DFT results

A Cl atom (bonded to Si of the surface) of reacted SiMe2Cl2 (split into C2H6ClSi (on Si) and Cl (on Si)) on bare Si(100) in the p(2×2) buckled-dimer reconstruction (coverage 0.85 per nm²) was studied in r2SCAN+rVV10 (remark: other products may be lower), where its adsorbate–substrate bond distance d(Cl–Si) equals 2.09 Å and its perpendicular height above the outermost heavy atom of the adsorbate-free substrate equals 1.6 Å.
Within r2SCAN+rVV10, a Cl atom (in Cl3Si; bonded to Si, and to Ir of the surface) of reacted Si2Cl6 (split into Cl2Si (on Ir), Cl3Si (on Ir) and Cl (on Ir)) on bare Ir(111) surface (coverage 0.98 per nm²) (remark: other products may be lower) is found to have a length of the Cl–Si bond of 2.17 Å, an adsorbate–substrate bond distance d(Cl–Ir) of 2.55 Å and a perpendicular height above the outermost heavy atom of the adsorbate-free substrate of 2.6 Å.
Within r2SCAN+rVV10, a Cl atom (bonded to Si, and to Ru of the surface; one of 2 alike) of intact adsorbed SiMeCl3 on bare RuAl(110) (coverage 1.00 per nm²) (remark: at best metastable, as a reacted form is lower) is found to have a length of the Cl–Si bond of 2.07 Å, an adsorbate–substrate bond distance d(Cl–Ru) of 2.61 Å and a perpendicular height above the outermost heavy atom of the adsorbate-free substrate of 2.7 Å.
Within r2SCAN+rVV10, a Cl atom (in a molecule with no bond to the surface; bonded to Si; accepting an H bond from O) of intact adsorbed SiMe3Cl on a-Al₂O₃ functionalized with OH at 7.2 groups/nm² (coverage 0.90 per nm²) (remark: one small patch, and a learned potential made the glass; the surface is metastable, as it has a lower form; at best metastable, as a reacted form is lower) is found to have a length of the Cl–Si bond of 2.12 Å, a r(H···A) as hydrogen-bond acceptor from O–H of 2.36 Å and a perpendicular height above the outermost heavy atom of the adsorbate-free substrate of 0.8 Å.
Within r2SCAN+rVV10, a Cl atom (in a molecule with no bond to the surface; bonded to Si; accepting an H bond from O; one of 3 alike) of intact adsorbed Si(nPr)Cl3 on a-SiO₂ functionalized with OH at 4.1 groups/nm² (coverage 0.69 per nm²) (remark: one small patch, and a learned potential made the glass; the surface is metastable, as it has a lower form) is found to have a length of the Cl–Si bond of 2.06 Å, a r(H···A) as hydrogen-bond acceptor from O–H of 2.37 Å and a perpendicular height above the outermost heavy atom of the adsorbate-free substrate of 1.3 Å.
A Cl atom (in Cl2HSi; bonded to Si) of reacted SiHCl3 (split into Cl2HSi (on W) and Cl (on W)) on bare W(110) surface (coverage 0.88 per nm²) was studied in r2SCAN+rVV10 (remark: other products may be lower), where its length of the Cl–Si bond equals 2.06 Å and its perpendicular height above the outermost heavy atom of the adsorbate-free substrate equals 3.8 Å.
Within r2SCAN+rVV10, a Cl atom (in Cl2Si; bonded to Si, and to Ru of the surface) of reacted SiHCl3 (split into Cl2Si (on O and Ru), H (on Ru) and Cl (on Ru)) on (2×2)-O/Ru(0001) (0.25 ML, hcp hollow) (coverage 0.99 per nm²) (remark: other products may be lower) is found to have a length of the Cl–Si bond of 2.19 Å, an adsorbate–substrate bond distance d(Cl–Ru) of 2.47 Å and a perpendicular height above the outermost heavy atom of the adsorbate-free substrate of 1.3 Å.
A Cl atom (bonded to Si, and to Ti of the surface; one of 4 alike) of intact adsorbed SiCl4 on bare TiN(100) (coverage 0.86 per nm²) was studied in r2SCAN+rVV10 (remark: at best metastable, as a reacted form is lower), where its length of the Cl–Si bond equals 2.22 Å, its adsorbate–substrate bond distance d(Cl–Ti) equals 2.60 Å and its perpendicular height above the outermost heavy atom of the adsorbate-free substrate equals 2.5 Å.
Within r2SCAN+rVV10, a Cl atom (bonded to Si, and to Ti of the surface; one of 2 alike) of intact adsorbed SiCl4 on TiSi₂(001) (Strukturbericht C54, clean surface) (coverage 0.64 per nm²) (remark: the thin slab distorts; the surface is metastable, as it has a lower form; at best metastable, as a reacted form is lower) is found to have a length of the Cl–Si bond of 2.06 Å, an adsorbate–substrate bond distance d(Cl–Ti) of 2.81 Å and a perpendicular height above the outermost heavy atom of the adsorbate-free substrate of 2.7 Å.
A Cl atom (bonded to Si, and to Cu of the surface) of intact adsorbed SiMe3Cl on bare Cu(111) surface (coverage 1.14 per nm²) was studied in r2SCAN+rVV10, where its length of the Cl–Si bond equals 2.12 Å, its adsorbate–substrate bond distance d(Cl–Cu) equals 2.64 Å and its perpendicular height above the outermost heavy atom of the adsorbate-free substrate equals 2.7 Å.
Within r2SCAN+rVV10, a Cl atom (in Cl2HSi; bonded to Si; one of 2 alike) of reacted SiHCl3 (split into Cl2HSi (on Ni) and Cl (on Al and Ni)) on clean NiAl(110) (coverage 1.08 per nm²) (remark: other products may be lower) is found to have a length of the Cl–Si bond of 2.13 Å and a perpendicular height above the outermost heavy atom of the adsorbate-free substrate of 2.9 Å.
Within r2SCAN+rVV10, a Cl atom (bonded to Si; one of 2 alike) of intact adsorbed Si2Cl6 on bare Mo(110) surface (coverage 0.89 per nm²) (remark: at best metastable, as a reacted form is lower) is found to have a length of the Cl–Si bond of 2.04 Å and a perpendicular height above the outermost heavy atom of the adsorbate-free substrate of 5.5 Å.
A Cl atom (in ClHSi; bonded to Si) of the adsorbed product of the step N-SiH2Cl* + H → N-SiHCl* + H2 (earlier: SiH2Cl2 binds at N-H and loses Cl as HCl) on β-Si₃N₄ (0001) facet functionalized with NH₂ at 6.0/nm² and NH at 6.0/nm² (coverage 0.67 per nm²) was studied in r2SCAN+rVV10 (remark: the product may have lower forms), where its length of the Cl–Si bond equals 2.09 Å and its perpendicular height above the outermost heavy atom of the adsorbate-free substrate equals 2.7 Å.
A Cl atom (bonded to Si, and to Ni of the surface) of intact adsorbed SiH3Cl on bare (010) surface of NiSi (space group Pnma, b < a and b < c) (coverage 0.89 per nm²) was studied in r2SCAN+rVV10 (remark: the thin slab distorts; the surface is metastable, as it has a lower form; partly dissociated, with a bond stretched by over 18%; at best metastable, as a reacted form is lower), where its length of the Cl–Si bond equals 2.48 Å, its adsorbate–substrate bond distance d(Cl–Ni) equals 2.31 Å and its perpendicular height above the outermost heavy atom of the adsorbate-free substrate equals 2.1 Å.
A Cl atom (bonded to Si and Co of the surface) of reacted BCl3 (split into BCl2 (on Co and Si) and Cl (on Co and Si)) on (111)-oriented CoSi₂ with a bare surface ending in the atomic planes Si, Co, Si (coverage 0.91 per nm²) was studied in r2SCAN+rVV10 (remark: other products may be lower), where its adsorbate–substrate bond distance d(Cl–Si) equals 2.18 Å, its adsorbate–substrate bond distance d(Cl–Co) equals 2.37 Å and its perpendicular height above the outermost heavy atom of the adsorbate-free substrate equals 1.7 Å.
Within r2SCAN+rVV10, a Cl atom (in ClSi; bonded to Si) of reacted SiH3Cl (split into ClSi (on Rh) and 3 × H (on Rh)) on bare Rh(111) (coverage 1.01 per nm²) (remark: other products may be lower) is found to have a length of the Cl–Si bond of 2.03 Å and a perpendicular height above the outermost heavy atom of the adsorbate-free substrate of 3.7 Å.
Within r2SCAN+rVV10, a Cl atom (bonded to Si, and to Hf of the surface) of intact adsorbed SiCl4 on a-HfO₂ functionalized with OH at 6.7 groups/nm² (coverage 0.84 per nm²) (remark: one small patch, and a learned potential made the glass; at best metastable, as a reacted form is lower) is found to have a length of the Cl–Si bond of 2.32 Å, an adsorbate–substrate bond distance d(Cl–Hf) of 2.67 Å and a perpendicular height above the outermost heavy atom of the adsorbate-free substrate of -0.6 Å.